| Compound | Symmetry | Method | Result |
|---|---|---|---|
| MgGeN2 | I-42d, #122 | DFT (r2SCAN) | rms vibrational amplitude of magnesium in the c direction at 298 K 0.077 Å; root mean square atomic displacement (Mg, ⊥ c, 298 K) 0.067 Å; rms vibrational amplitude of germanium in the c direction at 298 K 0.057 Å; root mean square atomic displacement (Ge, ⊥ c, 298 K) 0.055 Å; rms vibrational amplitude of nitrogen in the c direction at 298 K 0.070 Å; root mean square atomic displacement (N, ⊥ c, 298 K) 0.064 Å |
| BaGd2Se4 | Pnma, #62 | r2SCAN+rVV10 | u_rms(Ba) along a at 298 K 0.103 Å; u_rms(Ba) along b at 298 K 0.092 Å; rms vibrational amplitude of barium in the c direction at 298 K 0.103 Å; u_rms(Gd) along a at 298 K 0.099 Å; u_rms(Gd) along b at 298 K 0.086 Å; rms vibrational amplitude of gadolinium in the c direction at 298 K 0.092 Å |
| ZnGaAlTe4 | I-4, #82 | r2SCAN+rVV10 | rms vibrational amplitude of zinc in the c direction at 298 K 0.125 Å; root mean square atomic displacement (Zn, ⊥ c, 298 K) 0.122 Å; rms vibrational amplitude of gallium in the c direction at 298 K 0.106 Å; root mean square atomic displacement (Ga, ⊥ c, 298 K) 0.118 Å; rms vibrational amplitude of aluminum in the c direction at 298 K 0.110 Å; root mean square atomic displacement (Al, ⊥ c, 298 K) 0.108 Å |
| Ba(SCN)2 | C2/c, #15 | DFT (r2SCAN) | u_rms(Ba) along a at 298 K 0.139 Å; u_rms(Ba) along b at 298 K 0.126 Å; rms vibrational amplitude of barium in the c direction at 298 K 0.134 Å; u_rms(C) along a at 298 K 0.162 Å; u_rms(C) along b at 298 K 0.142 Å; rms vibrational amplitude of carbon in the c direction at 298 K 0.164 Å |
| Ca2InRuO6 | P21/c | DFT (r2SCAN) | u_rms(Ca) along a at 298 K 0.083 Å; u_rms(Ca) along b at 298 K 0.078 Å; rms vibrational amplitude of calcium in the c direction at 298 K 0.087 Å; u_rms(In) along a at 298 K 0.064 Å; u_rms(In) along b at 298 K 0.061 Å; rms vibrational amplitude of indium in the c direction at 298 K 0.065 Å |
| LiSrP | P63/mmc | DFT (r2SCAN) | rms vibrational amplitude of lithium in the c direction at 298 K 0.166 Å; root mean square atomic displacement (Li, ⊥ c, 298 K) 0.110 Å; rms vibrational amplitude of strontium in the c direction at 298 K 0.095 Å; root mean square atomic displacement (Sr, ⊥ c, 298 K) 0.103 Å; rms vibrational amplitude of phosphorus in the c direction at 298 K 0.108 Å; root mean square atomic displacement (P, ⊥ c, 298 K) 0.084 Å |
| K2Cu3US5 | Cmcm, #63 | DFT (r2SCAN) | u_rms(U) along a at 298 K 0.074 Å; u_rms(U) along b at 298 K 0.097 Å; rms vibrational amplitude of uranium in the c direction at 298 K 0.082 Å; u_rms(S) along a at 298 K 0.098 Å; u_rms(S) along b at 298 K 0.104 Å; rms vibrational amplitude of sulfur in the c direction at 298 K 0.098 Å |
| Rb4CdBr6 | R-3c, #167 | r2SCAN+rVV10 | rms vibrational amplitude of rubidium in the c direction at 298 K 0.163 Å; root mean square atomic displacement (Rb, ⊥ c, 298 K) 0.175 Å; rms vibrational amplitude of cadmium in the c direction at 298 K 0.131 Å; root mean square atomic displacement (Cd, ⊥ c, 298 K) 0.138 Å; rms vibrational amplitude of bromine in the c direction at 298 K 0.152 Å; root mean square atomic displacement (Br, ⊥ c, 298 K) 0.156 Å |
| Tl3BO3 | P63/m, #176 | DFT (r2SCAN) | rms vibrational amplitude of thallium in the c direction at 298 K 0.152 Å; root mean square atomic displacement (Tl, ⊥ c, 298 K) 0.152 Å; rms vibrational amplitude of boron in the c direction at 298 K 0.120 Å; root mean square atomic displacement (B, ⊥ c, 298 K) 0.124 Å; rms vibrational amplitude of oxygen in the c direction at 298 K 0.170 Å; root mean square atomic displacement (O, ⊥ c, 298 K) 0.148 Å |
| AgInTeS | Cc, #9 | r2SCAN+rVV10 | u_rms(Te) along a at 298 K 0.134 Å; u_rms(Te) along b at 298 K 0.132 Å; rms vibrational amplitude of tellurium in the c direction at 298 K 0.153 Å; u_rms(S) along a at 298 K 0.136 Å; u_rms(S) along b at 298 K 0.135 Å; rms vibrational amplitude of sulfur in the c direction at 298 K 0.129 Å |
| K3Tm(PO4)2 | P21/m, #11 | DFT (r2SCAN) | u_rms(P) along a at 298 K 0.077 Å; u_rms(P) along b at 298 K 0.071 Å; rms vibrational amplitude of phosphorus in the c direction at 298 K 0.069 Å; u_rms(O) along a at 298 K 0.107 Å; u_rms(O) along b at 298 K 0.103 Å; rms vibrational amplitude of oxygen in the c direction at 298 K 0.095 Å |
| CuNiAuO4 | Imma, #74 | r2SCAN+U | u_rms(Au) along a at 298 K 0.064 Å; u_rms(Au) along b at 298 K 0.058 Å; rms vibrational amplitude of gold in the c direction at 298 K 0.062 Å; u_rms(O) along a at 298 K 0.083 Å; u_rms(O) along b at 298 K 0.085 Å; rms vibrational amplitude of oxygen in the c direction at 298 K 0.080 Å |
| MgF2 | I41/amd, #141 | DFT (r2SCAN) | rms vibrational amplitude of magnesium in the c direction at 298 K 0.084 Å; root mean square atomic displacement (Mg, ⊥ c, 298 K) 0.081 Å; rms vibrational amplitude of fluorine in the c direction at 298 K 0.094 Å; root mean square atomic displacement (F, ⊥ c, 298 K) 0.105 Å |
| ordered Hg0.25Zn0.75Se | Pmn21, #31 | r2SCAN+rVV10 | u_rms(Se) along a at 298 K 0.108 Å; u_rms(Se) along b at 298 K 0.109 Å; rms vibrational amplitude of selenium in the c direction at 298 K 0.106 Å |
| Ga(SO4)F | C2/c, #15 | DFT (r2SCAN) | u_rms(Ga) along a at 298 K 0.067 Å; u_rms(Ga) along b at 298 K 0.080 Å; rms vibrational amplitude of gallium in the c direction at 298 K 0.067 Å; u_rms(S) along a at 298 K 0.065 Å; u_rms(S) along b at 298 K 0.069 Å; rms vibrational amplitude of sulfur in the c direction at 298 K 0.066 Å |
| perovskite TbCrO3 | - | r2SCAN+U | u_rms(Tb) along a at 298 K 0.059 Å; u_rms(Tb) along b at 298 K 0.063 Å; rms vibrational amplitude of terbium in the c direction at 298 K 0.064 Å; u_rms(Cr) along a at 298 K 0.052 Å; u_rms(Cr) along b at 298 K 0.052 Å; rms vibrational amplitude of chromium in the c direction at 298 K 0.053 Å |
| NiTi2O5 | Cmcm | r2SCAN+U | u_rms(Ni) along a at 298 K 0.072 Å; u_rms(Ni) along b at 298 K 0.068 Å; rms vibrational amplitude of nickel in the c direction at 298 K 0.069 Å; u_rms(Ti) along a at 298 K 0.062 Å; u_rms(Ti) along b at 298 K 0.064 Å; rms vibrational amplitude of titanium in the c direction at 298 K 0.067 Å |
| Na2Se2O7 | P-1 | DFT (r2SCAN) | u_rms(Na) along a at 298 K 0.160 Å; u_rms(Na) along b at 298 K 0.136 Å; rms vibrational amplitude of sodium in the c direction at 298 K 0.142 Å; u_rms(Se) along a at 298 K 0.111 Å; u_rms(Se) along b at 298 K 0.110 Å; rms vibrational amplitude of selenium in the c direction at 298 K 0.103 Å |
| Ba4SbAsO | I4mm, #107 | r2SCAN+rVV10 | rms vibrational amplitude of barium in the c direction at 298 K 0.133 Å; root mean square atomic displacement (Ba, ⊥ c, 298 K) 0.135 Å; rms vibrational amplitude of antimony in the c direction at 298 K 0.098 Å; root mean square atomic displacement (Sb, ⊥ c, 298 K) 0.117 Å; rms vibrational amplitude of arsenic in the c direction at 298 K 0.104 Å; root mean square atomic displacement (As, ⊥ c, 298 K) 0.122 Å |
| Pb3O4 | Pbam, #55 | DFT (r2SCAN) | u_rms(Pb) along a at 298 K 0.139 Å; u_rms(Pb) along b at 298 K 0.088 Å; rms vibrational amplitude of lead in the c direction at 298 K 0.090 Å; u_rms(O) along a at 298 K 0.110 Å; u_rms(O) along b at 298 K 0.099 Å; rms vibrational amplitude of oxygen in the c direction at 298 K 0.096 Å |
| RbNa7Co2O6 | C2/m, #12 | r2SCAN+U | u_rms(Co) along a at 298 K 0.107 Å; u_rms(Co) along b at 298 K 0.100 Å; rms vibrational amplitude of cobalt in the c direction at 298 K 0.088 Å; u_rms(O) along a at 298 K 0.116 Å; u_rms(O) along b at 298 K 0.116 Å; rms vibrational amplitude of oxygen in the c direction at 298 K 0.110 Å |
| Ba3Ru2O9 | R-3c, #167 | DFT (r2SCAN) | rms vibrational amplitude of barium in the c direction at 298 K 0.111 Å; root mean square atomic displacement (Ba, ⊥ c, 298 K) 0.093 Å; rms vibrational amplitude of ruthenium in the c direction at 298 K 0.083 Å; root mean square atomic displacement (Ru, ⊥ c, 298 K) 0.076 Å; rms vibrational amplitude of oxygen in the c direction at 298 K 0.109 Å; root mean square atomic displacement (O, ⊥ c, 298 K) 0.105 Å |
| Sr(SCN)2 | C2/c, #15 | DFT (r2SCAN) | u_rms(N) along a at 298 K 0.161 Å; u_rms(N) along b at 298 K 0.128 Å; rms vibrational amplitude of nitrogen in the c direction at 298 K 0.135 Å; u_rms(S) along a at 298 K 0.135 Å; u_rms(S) along b at 298 K 0.139 Å; rms vibrational amplitude of sulfur in the c direction at 298 K 0.212 Å |
| La2InGe2 | P4/mbm | DFT (r2SCAN) | rms vibrational amplitude of lanthanum in the c direction at 298 K 0.090 Å; root mean square atomic displacement (La, ⊥ c, 298 K) 0.093 Å; rms vibrational amplitude of indium in the c direction at 298 K 0.117 Å; root mean square atomic displacement (In, ⊥ c, 298 K) 0.119 Å; rms vibrational amplitude of germanium in the c direction at 298 K 0.088 Å; root mean square atomic displacement (Ge, ⊥ c, 298 K) 0.107 Å |